DFT results

crystal, system, functional, remark, result
amorphous SiO₂ slab bearing 4.1 OH per square nanometer of surface, "band of the rock of CH3 bonded to C (mixed with the rock of CH3 bonded to N; the highest in wavenumber of 3 such; 3 modes per cell) at the reacting site before the step O-H* + O-Hf(NEtMe)3* → (O)2Hf(NEtMe)2* + HNEtMe (earlier: Hf(NEtMe)4 binds at O-H and loses NEtMe as HNEtMe), cell area 1.5 nm²", r2SCAN+rVV10, "not checked against measurements; one small patch, and a learned potential made the glass", "infrared intensity I⊥ (per cell, field perpendicular to the surface plane) 2.0 km/mol"
clean Si(001)-(2×1) surface, "band of the wag of SiH2 bonded to two Si (one mode per cell) at the reacting site after the step SiH2(g) → SiH2* (at the two atoms of one dimer (bare Si and bare Si)), cell area 2.4 nm²", r2SCAN+rVV10, "not checked against measurements; this method's intensities are noisy on Si and Ge, and weak ones by twofold or more; the product may have lower forms", "infrared intensity I⊥ (per cell, field perpendicular to the surface plane) 0.0 km/mol"
β-Si₃N₄(0001) functionalized with NH₂ at 6.0/nm² and NH at 6.0/nm², "band of the twist of NH2 bonded to Hf and Si (mixed with the rock of NH2 bonded to Hf and Si; the lower in wavenumber of 2 such; one mode per cell) at the reacting site after the step N-HfCl3* + NH3 → N-HfCl2(NH2)* + HCl (earlier: HfCl4 binds at N-H and loses Cl as HCl), cell area 1.5 nm²", PBEsol, not checked against measurements; the product may have lower forms, "infrared intensity I⊥ (per cell, field perpendicular to the surface plane) 0.8 km/mol"
hydroxylated α-Al₂O₃(0001) surface with 15.3 bridging OH groups per nm², "band of the symmetric C-H stretch of CH3 bonded to O (3 modes per cell) at the reacting site after the step O-H* + Hf(OMe)4 → O-Hf(OMe)3* + MeOH, cell area 1.4 nm²", PBEsol, not checked against measurements; the product may have lower forms, "infrared intensity I⊥ (per cell, field perpendicular to the surface plane) 130 km/mol"
"hydroxylated monoclinic HfO2(-111), with 2.3 terminal OH and 2.3 bridging OH per nm²", "band of the Si-O stretch of O bonded to Hf and Si (one mode per cell) at the reacting site after the step O-H* + SiMe2(NMe2)2 → O-SiMe2(NMe2)* + HNMe2, 1.3 nm² cell", PBEsol, "not checked against measurements; the product may have lower forms; rough, from few k-points", "absolute IR intensity A per cell (E ∥ surface, both directions summed) 210 km/mol"
"(NH₂ + H)/AlN(101̄0) at full coverage (one NH₂ atop each surface Al, one H atop each surface N)", "band of the Si-N stretch of NH bonded to Al and Si (mixed with the skeletal bend at Si bonded to three C and N; bend of NH bonded to three Al; one mode per cell) at the reacting site after the step N-H* + SiMe3(NMe2) → N-SiMe3* + HNMe2, cell area 0.9 nm²", r2SCAN+rVV10, not checked against measurements; the product may have lower forms, "infrared intensity I⊥ (per cell, field perpendicular to the surface plane) 89 km/mol"